Calculated properties

crystal & functional & remark & Mo–V pair migration energy (Ir sites) [eV] \\
\hline
diffusion of molybdenum in bulk iridium & r2SCAN & this method missed its lab check & 3.04 \\